## alpha-Al$_2$O$_3$ (R$\bar{3}$c), silver at the aluminum position, charge +1, spin 1/2, about C1 symmetry, nucleus: O with 3 Al at 1.83 to 1.94 Å and 1 Ag at 2.07 Å, 2.07 Å from the atom with the most spin
hybrid DFT (HSE06) results
isotropic ¹⁷O HFCC: -61.2 MHz
¹⁷O anisotropic hfi parameter (A∥ − a)/2: -39.3 MHz
eQV_zz/h at the ¹⁷O nucleus: -4.17 MHz
quadrupolar asymmetry parameter η$_Q$: 0.72
N↑ − N↓ in the atom's Voronoi cell: 0.224 electrons
s-projected spin magnetization within the atom's PAW sphere: 0.009 electrons

## ($\bar{1}$11) surface of monoclinic HfO$_2$, hydroxylated with 2.3 terminal and 2.3 bridging OH per nm², reaction O-H* + O-WF5* → (O)2WF4* + HF (later ligand exchange; following O-H* + WF6 → O-WF5* + HF; the grafted W is bonded to two O of the surface), simulation cell of area 1.31 nm²
r2SCAN+rVV10 results
E$_{HOMO}$ (slab, vs. vacuum, after reaction, any gas product removed): -7.16 eV
lowest unoccupied eigenvalue of the final-state slab (E$_{vac}$ = 0, any gas-phase product removed): -4.62 eV
net change over the step in the simulation cell's out-of-plane dipole (positive outwards, initial surface to final surface, any gas-phase product removed): 0.36 e Å

## SiO2 on 4H-SiC(1-100), C atom (bonded to 1 H at 1.10 Å and 3 Si at 1.86 to 1.87 Å; bonded to the added H; 1.1 Å into the 4H-SiC from the interface) at interstitial H (charge 0; spin moment 1 μB; 0.1 Å into the 4H-SiC from the interface) in a stack
r2SCAN ΔSCF on HSE06 geometries results
remark: atoms' shifts narrowly missed their lab check; one small model of the interface; the mean of any spin-split line
C 1s binding energy shift with respect to the same atom without the defect: -0.10 eV

## bare (110)-oriented Mo, band of the symmetric stretch of H bonded to Mo and Si (mixed with the antisymmetric stretch of H bonded to Mo and Si; 2 modes per cell) at the reacting site after the step SiH4 → SiH3* + H*, simulation cell of 1.1 nm²
r2SCAN+rVV10 results
remark: the product may have lower forms
band composition (share of the assigned motion): 67 %

## alpha-cristobalite SiO$_2$ (101) surface carrying 4.9 × 10¹⁴ single silanols/cm², band of the antisymmetric C-H stretch of CH3 bonded to Ga (4 modes per cell) at the reacting site after the step Hf-O-H* + GaMe3 → Hf-O-GaMe2* + CH4 (earlier: HfCl4 binds at O-H and loses Cl as HCl, then H2O replaces the grafted group's Cl with OH, releasing HCl (three times)), simulation cell of 1.6 nm²
rev-vdW-DF2 results
remark: the product may have lower forms
avg. bond length (stretching bonds): 1.101 Å

## β-Si$_3$N$_4$ (P6$_3$/m), bismuth at the silicon position, charge 0, spin 1/2, about Cs symmetry, nucleus: Si with 4 N at 1.67 to 1.75 Å, 1.67 Å from the atom with the most spin, mean of 2 alike
PBEsol on HSE06 geometries results
remark: this charge is never the stable one
N↑ − N↓ in the atom's Voronoi cell: 0.006 electrons

## O out-diffusion at the N-terminated ε-TaN(10$\bar{1}$1) surface, 1.2 O atoms/nm², from the lowest-energy site at a depth of 2.15–4.3 Å to the lowest-energy site within 2.15 Å below the surface
RPBE on rescaled rev-vdW-DF2 geometries results
remark: not checked against measurements; the saddle leads to a state with a displaced host atom; not the effective barrier, as the route passes a lower minimum that would trap the atom
energy of the saddle point relative to the starting site, without zero-point energy: 0.99 eV

## amorphous Ga-Zn oxide (Ga:Zn = 1:5), O atom (neighbours Zn at 1.95 Å (which has 4 O), Zn at 1.97 Å (4 O), Zn at 1.98 Å (4 O), Zn at 1.99 Å (4 O)), defect-free, quenched sample 4
r2SCAN ΔSCF results
remark: not checked against measurements; a learned potential made the glass
O 1s core-level binding energy shift relative to the O average in the defect-free film: -0.05 eV

## Si$_{0.5}$Ge$_{0.5}$(100), dimers OH-terminated on Si and H-terminated on Ge, alternating sides along the row, those unreacted Ge-H bonds that were held in place (3 per cell) around the step O-H* + Hf(NMe2)4 → O-Hf(NMe2)3* + HNMe2, simulation cell of 1.2 nm²
finite-field PBEsol results
remark: not checked against measurements; one random arrangement of the alloy; each bond is taken as a local mode
combined infrared band strength of their stretches prior to the step, for polarisation normal to the surface: 83 km/mol

## amorphous In-Zn oxide (In:Zn = 1:5), O atom (bonded to 2 In and 2 Zn; 3.93 Å from the defect) at an O vacancy with one H 2.7 Å away (charge -1; as H on metal; the missing O was bonded to 4 Zn; the metals nearest to the vacant site are Zn at 1.6 Å, Zn at 1.7 Å, Zn at 1.7 Å, Zn at 2.8 Å and Zn at 3.1 Å)
LAK on r2SCAN geometries results
remark: such values missed their lab check; a learned potential made the glass; metals trap two of the electrons, and in HSE06 such forms are almost never as stable as charge +1
¹⁷O quadrupole coupling constant (C_Q): 1.31 MHz

## Hf$_{0.5}$Zr$_{0.5}$O$_2$:Sn (Pca2₁, Sn on 6.25% of cation sites), (111) film, -2% biaxial strain, Hf$_{15}$Zr$_{15}$Sn$_2$O$_{64}$ SQS cell, single domain, axis 1 = long axis, axis 3 ∥ P (fluorite reference)
r2SCAN+rVV10 results
remark: not checked against measurements
elastic tensor component C$_{11}$: 430 GPa
elastic tensor component C$_{22}$: 414 GPa
elastic tensor component C$_{33}$: 388 GPa
elastic tensor component C$_{23}$: 138 GPa
elastic tensor component C$_{13}$: 131 GPa
elastic tensor component C$_{12}$: 179 GPa

## Cu (Fm$\bar{3}$m), magnesium as a solute on the (100) face, substitutional Mg on a step-edge Cu site of unreconstructed vicinal (9 $\bar{1}$ 1), 11.4 Å wide terraces, one Mg every 7.6 Å along the [011] step direction
DFT (PBEsol) results
remark: converged only to about 0.04 eV
work function change relative to the clean surface: -0.30 eV